Computed values

With HSE06, we obtain for the germanium–vacancy complex (Ge_Al–V_Al) in sapphire (alumina) (charge -1, spin 1/2, about C1 symmetry, nucleus: Al with 6 O at 1.86 to 1.94 Å, 1.89 Å from the atom with the most spin) an e²qQ/h of ²⁷Al of -3.67 MHz, an asymmetry parameter of the electric-field-gradient (EFG) tensor of 0.64, a local spin population from Voronoi analysis of -0.005 electrons, a local s-channel spin population (PAW-sphere projection) of -0.002 electrons, a p-projected spin magnetization within the atom's PAW sphere of -0.004 electrons and an integrated d spin density inside the atomic PAW sphere of -0.001 electrons.
Calculations on the oxygen–vacancy complex (O_N–V_Al) in wurtzite aluminum nitride [P6₃mc, No. 186] (charge +1, spin 3/2, about Cs symmetry, nucleus: Al with 4 N at 1.87 to 1.88 Å, 1.88 Å from the atom with the most spin, mean of 2 alike, the lower in isotropic coupling's size of 2 such) with PBEsol on HSE06 geometries (remark: a state with opposed spins is lower; the ground state is unsure) yield an e²qQ/h of ²⁷Al of -2.98 MHz and a local spin population from Voronoi analysis of 0.003 electrons.